Crystal	System	Functional	Remark	Length of the longest Ni-Cl bond within the adsorbed species [Å]
Ni(tmeda)Cl2 adsorbed on Ni/Si-terminated NiSi(111) precovered with 7.8 Ni per nm²	1.54 nm² cell, tmeda: tetramethylethylenediamine	rev-vdW-DF2	an adsorbed state may be short-lived; it may split as it lands	2.52